First-principles data

MoSi2N4/BiI3 van der Waals heterostructure | r²SCAN+rVV10 with HSE06 band edges | electron barrier from the lower sheet into the upper: 1.068 eV
PtS2/PtTeSe van der Waals heterostructure | r²SCAN+rVV10 with HSE06 band edges | electron barrier from the lower sheet into the upper: 0.239 eV
GaSe on HfNCl | r²SCAN+rVV10 with HSE06 band edges | electron barrier from the lower sheet into the upper: 0.755 eV
GaSe/SnSe2 van der Waals heterostructure | r²SCAN+rVV10 with HSE06 band edges | electron barrier from the lower sheet into the upper: 1.671 eV